{"formula": "Mg2MnC3N6", "sg": "#164", "case": "temperature: 300", "xc": "HSE06", "remark": "without scattering by spins", "lattice thermal conductivity (LTC) along the highest-LTC direction, HSE06-BTE, 300 K [W m-1 K-1]": 11.09, "mean lattice contribution to the thermal conductivity at 300 K with all elements monoisotopic (Boltzmann equation, HSE06) [W m-1 K-1]": 10.46, "aa component of the lattice thermal conductivity tensor at 300 K (phonon Boltzmann equation, DFT-HSE06) [W m-1 K-1]": 11.09, "BTE-calculated LTC along the b axis at 300 K using HSE06 [W m-1 K-1]": 11.09, "lattice part of the thermal conductivity parallel to c at 300 K (Boltzmann transport theory, HSE06 hybrid DFT) [W m-1 K-1]": 8.93}
{"formula": "Ga2LiAsSe2", "sg": "#119", "case": "temperature: 300", "xc": "HSE06", "lattice thermal conductivity (LTC) along the highest-LTC direction, HSE06-BTE, 300 K [W m-1 K-1]": 22.63, "mean lattice contribution to the thermal conductivity at 300 K with all elements monoisotopic (Boltzmann equation, HSE06) [W m-1 K-1]": 18.42, "Γ_4ph/Γ_total of heat-carrying modes (300 K, BTE, HSE06) [%]": 13.0, "phonon MFP at 50% of cumulative κL at 300 K from the HSE06 Boltzmann transport equation [nm]": 129.5, "aa component of the lattice thermal conductivity tensor at 300 K (phonon Boltzmann equation, DFT-HSE06) [W m-1 K-1]": 22.63, "BTE-calculated LTC along the b axis at 300 K using HSE06 [W m-1 K-1]": 22.63}
{"formula": "NbTaO4", "sg": "#12", "case": "temperature: 300", "xc": "HSE06", "lattice thermal conductivity (LTC) along the highest-LTC direction, HSE06-BTE, 300 K [W m-1 K-1]": 15.32, "mean lattice contribution to the thermal conductivity at 300 K with all elements monoisotopic (Boltzmann equation, HSE06) [W m-1 K-1]": 11.59, "Γ_4ph/Γ_total of heat-carrying modes (300 K, BTE, HSE06) [%]": 5.1, "phonon MFP at 50% of cumulative κL at 300 K from the HSE06 Boltzmann transport equation [nm]": 56.6, "aa component of the lattice thermal conductivity tensor at 300 K (phonon Boltzmann equation, DFT-HSE06) [W m-1 K-1]": 10.01, "BTE-calculated LTC along the b axis at 300 K using HSE06 [W m-1 K-1]": 15.32}
{"formula": "YSi8O", "sg": "#166", "case": "temperature: 300", "xc": "HSE06", "lattice thermal conductivity (LTC) along the highest-LTC direction, HSE06-BTE, 300 K [W m-1 K-1]": 39.58, "mean lattice contribution to the thermal conductivity at 300 K with all elements monoisotopic (Boltzmann equation, HSE06) [W m-1 K-1]": 32.10, "Γ_4ph/Γ_total of heat-carrying modes (300 K, BTE, HSE06) [%]": 5.1, "phonon MFP at 50% of cumulative κL at 300 K from the HSE06 Boltzmann transport equation [nm]": 68.5, "aa component of the lattice thermal conductivity tensor at 300 K (phonon Boltzmann equation, DFT-HSE06) [W m-1 K-1]": 39.58, "BTE-calculated LTC along the b axis at 300 K using HSE06 [W m-1 K-1]": 39.58}
{"formula": "Cu2MgSiSe2S2", "sg": "C2", "xc": "HSE06", "lattice thermal conductivity (LTC) along the highest-LTC direction, HSE06-BTE, 300 K [W m-1 K-1]": 4.49}
{"formula": "Cu3TlO2", "sg": "#12", "case": "temperature: 300", "xc": "HSE06", "lattice thermal conductivity (LTC) along the highest-LTC direction, HSE06-BTE, 300 K [W m-1 K-1]": 0.58, "mean lattice contribution to the thermal conductivity at 300 K with all elements monoisotopic (Boltzmann equation, HSE06) [W m-1 K-1]": 0.49, "Γ_4ph/Γ_total of heat-carrying modes (300 K, BTE, HSE06) [%]": 24.2, "phonon MFP at 50% of cumulative κL at 300 K from the HSE06 Boltzmann transport equation [nm]": 3.8, "aa component of the lattice thermal conductivity tensor at 300 K (phonon Boltzmann equation, DFT-HSE06) [W m-1 K-1]": 0.58, "BTE-calculated LTC along the b axis at 300 K using HSE06 [W m-1 K-1]": 0.58}
{"formula": "V2Be3O8", "sg": "#146", "case": "temperature: 300", "xc": "HSE06", "lattice thermal conductivity (LTC) along the highest-LTC direction, HSE06-BTE, 300 K [W m-1 K-1]": 12.76, "mean lattice contribution to the thermal conductivity at 300 K with all elements monoisotopic (Boltzmann equation, HSE06) [W m-1 K-1]": 11.09, "Γ_4ph/Γ_total of heat-carrying modes (300 K, BTE, HSE06) [%]": 6.6, "phonon MFP at 50% of cumulative κL at 300 K from the HSE06 Boltzmann transport equation [nm]": 139.9, "aa component of the lattice thermal conductivity tensor at 300 K (phonon Boltzmann equation, DFT-HSE06) [W m-1 K-1]": 10.25, "BTE-calculated LTC along the b axis at 300 K using HSE06 [W m-1 K-1]": 10.25}
{"formula": "VTl2O3", "sg": "#11", "case": "temperature: 300", "xc": "HSE06", "remark": "without scattering by spins, k-mesh untested", "lattice thermal conductivity (LTC) along the highest-LTC direction, HSE06-BTE, 300 K [W m-1 K-1]": 1.16, "mean lattice contribution to the thermal conductivity at 300 K with all elements monoisotopic (Boltzmann equation, HSE06) [W m-1 K-1]": 0.83, "aa component of the lattice thermal conductivity tensor at 300 K (phonon Boltzmann equation, DFT-HSE06) [W m-1 K-1]": 0.74, "BTE-calculated LTC along the b axis at 300 K using HSE06 [W m-1 K-1]": 1.16, "lattice part of the thermal conductivity parallel to c at 300 K (Boltzmann transport theory, HSE06 hybrid DFT) [W m-1 K-1]": 0.59}
{"formula": "Ta2Zr2O9", "sg": "#38", "case": "temperature: 300", "xc": "HSE06", "lattice thermal conductivity (LTC) along the highest-LTC direction, HSE06-BTE, 300 K [W m-1 K-1]": 13.10, "mean lattice contribution to the thermal conductivity at 300 K with all elements monoisotopic (Boltzmann equation, HSE06) [W m-1 K-1]": 9.05, "Γ_4ph/Γ_total of heat-carrying modes (300 K, BTE, HSE06) [%]": 8.5, "phonon MFP at 50% of cumulative κL at 300 K from the HSE06 Boltzmann transport equation [nm]": 19.9, "aa component of the lattice thermal conductivity tensor at 300 K (phonon Boltzmann equation, DFT-HSE06) [W m-1 K-1]": 3.76, "BTE-calculated LTC along the b axis at 300 K using HSE06 [W m-1 K-1]": 13.10}
{"formula": "zinc-blende GaN", "sg": "F-43m", "case": "temperature: 300, grain: 20", "experimental value": "GaN (P63mc): thermal conductivity 2 W/(cm K) (single crystal, 1e+18 carriers per cm³, in the basal plane, 298 K, n-type, laser flash)", "xc": "HSE06", "lattice thermal conductivity (LTC) along the highest-LTC direction, HSE06-BTE, 300 K [W m-1 K-1]": 226.45, "mean lattice contribution to the thermal conductivity at 300 K with all elements monoisotopic (Boltzmann equation, HSE06) [W m-1 K-1]": 326.94, "Γ_4ph/Γ_total of heat-carrying modes (300 K, BTE, HSE06) [%]": 5.5, "phonon MFP at 50% of cumulative κL at 300 K from the HSE06 Boltzmann transport equation [nm]": 286.7, "aa component of the lattice thermal conductivity tensor at 300 K (phonon Boltzmann equation, DFT-HSE06) [W m-1 K-1]": 226.45, "BTE-calculated LTC along the b axis at 300 K using HSE06 [W m-1 K-1]": 226.45}
{"formula": "LaPdBi", "sg": "F-43m", "case": "temperature: 300", "xc": "HSE06", "lattice thermal conductivity (LTC) along the highest-LTC direction, HSE06-BTE, 300 K [W m-1 K-1]": 3.52, "mean lattice contribution to the thermal conductivity at 300 K with all elements monoisotopic (Boltzmann equation, HSE06) [W m-1 K-1]": 3.57, "4ph share of heat-carrying phonon scattering at T = 300 K in HSE06 [%]": 14, "phonon MFP at 50% of cumulative κL at 300 K from the HSE06 Boltzmann transport equation [nm]": 20.4, "aa component of the lattice thermal conductivity tensor at 300 K (phonon Boltzmann equation, DFT-HSE06) [W m-1 K-1]": 3.52, "BTE-calculated LTC along the b axis at 300 K using HSE06 [W m-1 K-1]": 3.52}
{"formula": "LaSF", "sg": "P4/nmm", "xc": "HSE06", "lattice thermal conductivity (LTC) along the highest-LTC direction, HSE06-BTE, 300 K [W m-1 K-1]": 4.19}
{"formula": "ScGa2RhO6", "sg": "P-1", "xc": "HSE06", "lattice thermal conductivity (LTC) along the highest-LTC direction, HSE06-BTE, 300 K [W m-1 K-1]": 32.49}
{"formula": "Be2PN3", "sg": "Cmc21", "case": "temperature: 300, grain: 20", "xc": "HSE06", "lattice thermal conductivity (LTC) along the highest-LTC direction, HSE06-BTE, 300 K [W m-1 K-1]": 149.49, "mean lattice contribution to the thermal conductivity at 300 K with all elements monoisotopic (Boltzmann equation, HSE06) [W m-1 K-1]": 124.91, "Γ_4ph/Γ_total of heat-carrying modes (300 K, BTE, HSE06) [%]": 2.7, "phonon MFP at 50% of cumulative κL at 300 K from the HSE06 Boltzmann transport equation [nm]": 148.5, "aa component of the lattice thermal conductivity tensor at 300 K (phonon Boltzmann equation, DFT-HSE06) [W m-1 K-1]": 104.65, "BTE-calculated LTC along the b axis at 300 K using HSE06 [W m-1 K-1]": 119.91}
{"formula": "Cs2Te3", "sg": "Cmc21", "case": "temperature: 300", "xc": "HSE06", "lattice thermal conductivity (LTC) along the highest-LTC direction, HSE06-BTE, 300 K [W m-1 K-1]": 0.30, "mean lattice contribution to the thermal conductivity at 300 K with all elements monoisotopic (Boltzmann equation, HSE06) [W m-1 K-1]": 0.26, "Γ_4ph/Γ_total of heat-carrying modes (300 K, BTE, HSE06) [%]": 16.3, "phonon MFP at 50% of cumulative κL at 300 K from the HSE06 Boltzmann transport equation [nm]": 7.3, "aa component of the lattice thermal conductivity tensor at 300 K (phonon Boltzmann equation, DFT-HSE06) [W m-1 K-1]": 0.30, "BTE-calculated LTC along the b axis at 300 K using HSE06 [W m-1 K-1]": 0.24}
{"formula": "CdHgTe2", "sg": "#122", "case": "temperature: 300", "xc": "HSE06", "lattice thermal conductivity (LTC) along the highest-LTC direction, HSE06-BTE, 300 K [W m-1 K-1]": 1.36, "mean lattice contribution to the thermal conductivity at 300 K with all elements monoisotopic (Boltzmann equation, HSE06) [W m-1 K-1]": 1.31, "Γ_4ph/Γ_total of heat-carrying modes (300 K, BTE, HSE06) [%]": 29.6, "phonon MFP at 50% of cumulative κL at 300 K from the HSE06 Boltzmann transport equation [nm]": 85.7, "aa component of the lattice thermal conductivity tensor at 300 K (phonon Boltzmann equation, DFT-HSE06) [W m-1 K-1]": 1.29, "BTE-calculated LTC along the b axis at 300 K using HSE06 [W m-1 K-1]": 1.29}